Simulation summary

| crystal | symmetry | functional | result |
|---|---|---|---|
| Zr2Ni3As3 | Pnma | r²SCAN | volume 15.4 Å³/atom |
| TaTe6Zr2 (20-1) | C2/m | r2SCAN+rVV10 | surface energy 0.18 J/m2 |